methylated amorphous SiO2 (a model of SiOCH), with 2.8 Si-CH3 and 1.4 OH per nm², reaction [C4H9O3P]H* + Ru(EtCp)(dmpd) → [C4H9O3P]Ru(EtCp)* + Hdmpd (Ru(EtCp)(dmpd) = (2,4-dimethylpentadienyl)(ethylcyclopentadienyl)ruthenium) at a full inhibitor layer of butylphosphonic acid (bound by BuPO3H2 + OH* → PC4H10O3* + H2O; 0.7 per nm²), 1.45 nm² cell, gas at 10 Pa by transition-state theory on r²SCAN+rVV10 (remark: not checked against measurements; from a constrained structure, not a true saddle; one patch of a glass that a learned potential made; the slab may have a lower form; the top may be a constrained point on the way into the layer; with estimated vibrations) → Arrhenius activation energy for reaction from the adsorbed state (250 °C) 1.65 eV, log10 of the prefactor of the reaction from the adsorbed state in s⁻¹ at 250 °C 13.7, lg(k/s⁻¹) for the reaction starting from the adsorbed state, 250 °C -2.1, log10 of the rate constant of the reverse reaction in s⁻¹ at 250 °C 3.6, base-10 logarithm of the reactive sticking coefficient, 250 °C -13.9